DFT results

formula & case & theory & remark & result \\
\hline
N replacing O near the interface of an amorphous SiO2 layer on amorphous InGaZnO4 & 1.3 Å deep in a-InGaZnO4, measured from interface 1 & TASK & one site in one model; the same calculation in HSE06 missed its lab check & 0/-1 CTL referenced to the VBM of amorphous InGaZnO4 1.32 eV \\
C_O with added H near the a-HfO2/a-InGaZnO4 interface & 1.0 Å deep in a-InGaZnO4, measured from interface 2 & HSE & one site in one model; the glass itself may hold the carrier; the passivant doesn't stay bonded at the defect; includes a wider rearrangement of the stack; an unsure charge correction; this method missed its lab check & +7/+5 CTL referenced to the VBM of amorphous InGaZnO4 2.32 eV \\
Al vacancy with 2 added H atoms near the amorphous Al2O3/amorphous InGaZnO4 interface & 1.8 Å deep in a-Al2O3, measured from interface 1 & HSE & one site in one model; the glass itself may hold the carrier; this method missed its lab check & +1/0 CTL referenced to the VBM of amorphous InGaZnO4 0.70 eV; 0/-1 CTL referenced to the VBM of amorphous InGaZnO4 0.82 eV \\